Simulation summary

When orthorhombic KSe3Tl(110) surface in Cmc2_1, no. 36 (18.0 Å thick) is calculated with TASK, the conduction band minimum below the vacuum level is 3.31 eV.

When orthorhombic MoRhTi3(001) surface in Cmcm, no. 63 (8.8 Å thick) is calculated with r²SCAN, the nearest-neighbor distance averaged over all atoms is 2.574 Å, the separation of the film's two opposite outermost atomic planes is 6.530 Å and the closest atom–atom distance is 2.520 Å.

We ran HSE06+SOC on the neutral Vac_Se defect (next to 3 Mo) in a sheet of Mo2NbSe6 (27 atoms per supercell) (remark: doubtful) and found that its conduction band minimum below the vacuum level is 5.17 eV.

When the neutral Vac_Sc defect (next to 2 C and 1 O) in rhombohedral C3OSc8 in R-3m, no. 166 (48-atom simulation cell, with respect to the elemental phases) is calculated with MACE-MPA-0 (machine-learned potential), the defect formation energy is 2.83 eV.

We ran PET-OMat-S (machine-learned potential) on L12 Fe3Ni and found that its mean atomic volume is 10.4 Å^3/atom.

When the (100) surface of CaNbIr2Al in I-4m2 (8.3 Å film) is calculated with LDA, the density of states N(E) averaged over approximately EF ± 0.2 eV is 0.800 states/eV per atom.

When monoclinic Ba2CaNbO6(010) surface in C2/m, no. 12 (11.9 Å thick) is calculated with MACE-MPA-0 (machine-learned potential), the specific surface energy is 0.82 J m⁻².

We ran AM05 on the neutral Vac_Hf defect (13-fold site) in hexagonal Al2Hf6Ru in P-62m, no. 189 (27-atom simulation cell, with respect to the elemental phases) (remark: doubtful: it includes the strain energy of another functional's geometry) and found that its defect formation energy is 3.32 eV.

When Mg substituting for Cu in Sr2Cu2CoO2Se2 in I4/mmm (1 in 8) is calculated with GGA-PBEsol, the unit-cell edge length a is 3.874 Å, the c lattice constant is 19.68 Å, the mean distance between the dopant and its 8 nearest neighbours is 2.688 Å and the volumetric strain based on volume per atom is 2.513 %.

When the (100) surface of Na2CdTiO4 in I-4 (10.2 Å film) is calculated with r²SCAN, the ionisation energy is 6.20 eV.

When the (10-10) surface of ScCo2 in P63/mmc (12.4 Å film) is calculated with HSE03 (remark: doubtful: it includes the strain energy of another functional's geometry), the specific surface energy is 1.56 J m⁻².

We ran r²SCAN+rVV10 on monoclinic barium pyrovanadate(110) surface in C2/m, no. 12 (12.3 Å thick) (remark: doubtful: the cells may differ in a second way, such as a distortion that only some of them made, so their differences needn't come from the stated change) and found that its specific surface energy is 0.48 J m⁻².

When a thin film exposing the (100) face of Fe2Ni5Pt2 (roughly 12 angstroms thick, using the ordered phase's crystallographic axes, outermost nickel atoms replaced by manganese) is calculated with HSE, the density of states N(E) averaged over approximately EF ± 0.2 eV is 0.356 states/eV per atom, the spin polarization near the Fermi level is -29.98 % and the maximum site-projected spin moment is 4.100 μB.

When tetragonal CuIr2Sc3(110) surface in P4/mmm, no. 123 (8.9 Å thick) is calculated with HSE, the workfunction is 3.92 eV.

When a neutral H vacancy (2-fold site) in BaCa2Ti2H14 in I4/mmm (38-atom cell, from the pure elements) is calculated with r²SCAN+rVV10, the defect formation energy is 0.73 eV.

When tetragonal NbRu5Ti4(110) surface in P4/mmm, no. 123 (6.5 Å thick) is calculated with BLYP, the density of states N(E) averaged over approximately EF ± 0.2 eV is 0.811 states/eV per atom.

When a neutral Ti vacancy in TiMnO4 in P21/c (36-atom cell) is calculated with DD-PBE0, the calculated gap between the highest occupied and lowest unoccupied levels is 0.359 eV, the total magnetization of the cell is 4 μB and the maximum site-projected spin moment is 2.505 μB.

We ran LDA on cubic MgTiZn2(110) surface in Fm-3m, no. 225 (11.1 Å thick) (remark: doubtful: it includes the strain energy of another functional's geometry) and found that its specific surface energy is 1.46 J m⁻².

When the (10-10) surface of Pt2AuSn6 in P-31m (5.8 Å film) is calculated with r²SCAN, the workfunction is 4.26 eV.

When the Ga_Al defect (next to 8 Al and 4 Mo) in orthorhombic Al12Mo2TaTi in Fmmm, no. 69 (1 in every 24 substituted) is calculated with GGA-PBEsol, the density of states N(E) averaged over approximately EF ± 0.4 eV is 0.381 states/eV per atom.

We ran HSE on rhombohedral AcCsTe2(11-20) surface in R-3m, no. 166 (4.8 Å thick) and found that its conduction band minimum below the vacuum level is 2.19 eV.

We ran HSE on monoclinic Bi2F8Fe(001) surface in C2/m, no. 12 (8.8 Å thick) and found that its calculated VBM–CBM gap is 3.03 eV.

We ran GGA-PBEsol on trigonal Al2C2Ti3W(11-20) surface in P3m1, no. 156 (6.0 Å thick) and found that its workfunction is 3.55 eV.

We ran PET-OMat-S (machine-learned potential) on rhombohedral LaMg8Sb6 in R-3, no. 148 and found that its ΔHf is -0.47 eV atom⁻¹.